Calculated properties

We ran GGA-PBEsol on a Sb dopant on a S site in HfS₂ (I4₁/amd) (sublattice concentration 1/16) (remark: doubtful) and found that its substitution energy is 2.99 eV.
When an In dopant on a Co site in Co₂ZrSi₂ (I4/mmm) (sublattice concentration 1/10) is calculated with PET-OMat-S (machine-learned potential), the substitution energy is 3.25 eV.